Computed values

With PBEsol, we obtain for a (010) surface slab of HgGa2Se2 (film thickness ca. 9 Å, Miller–Bravais indices {11-20} in the hexagonal parent, Te substitution at the outermost Se positions) a computed band gap Eg of 0.54 eV.
Calculations on a (100) surface slab of CsVS3 (roughly 10 angstroms thick, using the ordered phase's crystallographic axes, outermost sulfur atoms replaced by oxygen) with MS1 yield a computed band gap Eg of 0.24 eV.
With HSE06, we obtain for an ordered In0.5Ga0.5P0.75As0.25(11-20) slab (P3m1, trigonal) (thickness t = 10.1 Å) a computed band gap Eg of 1.94 eV.
With HISS, we obtain for a BaAgF5(100) slab (P-1, triclinic) (thickness t = 8.3 Å) a computed band gap Eg of 3.67 eV.
Calculations on a Ti6PtGe2(10-10) slab (P-62m, hexagonal) (thickness t = 18.6 Å) with HSE06 yield a computed band gap Eg of 0.00 eV.
Calculations on a CsNiCl3-type RbCoCl3(11-20) slab (thickness t = 13.8 Å) with r2SCAN (remark: doubtful: the run may have ended in a false, metastable or unconverged electronic or spin state) yield a computed band gap Eg of 0.91 eV.
Calculations on the (010) surface of Pd3Au4 (Immm) (9.8 Å film) with HSEsol yield a computed band gap Eg of 0.00 eV.
Calculations on an isolated sheet of PtSe4 (P21/c, monoclinic) (2 ML) with HSE06+D3(BJ) (remark: doubtful) yield a computed band gap Eg of 0.22 eV.
Calculations on Sc2BiS (C2/m) with r2SCAN yield a computed band gap Eg of 0.00 eV.
With PBEsol, we obtain for ordered PtTe1.5Se0.5 (Pmc21, orthorhombic) a computed band gap Eg of 0.00 eV.
With HSE12s, we obtain for a TaW4Mo4(100) slab (I4/mmm, tetragonal) (thickness t = 18.9 Å) a computed band gap Eg of 0.00 eV.
With HSE06, we obtain for Ca2MgSe3 (Immm, orthorhombic) a computed band gap Eg of 3.22 eV.
Calculations on Sr5Sb4O15 (P-3m1, trigonal) with HSE06 yield a computed band gap Eg of 1.22 eV.
With HSE06, we obtain for the (100) surface of In2Ga2AlN5 (C2) (7.4 Å film) a computed band gap Eg of 1.27 eV.
With HISS, we obtain for an ordered Mg0.4Cd0.4Hg0.2S(010) slab (Cm, monoclinic) (thickness t = 6.1 Å) a computed band gap Eg of 3.44 eV.
With v2-sregTM, we obtain for the (010) surface of ScPdAu4 (C2/m) (17.3 Å film) a computed band gap Eg of 0.00 eV.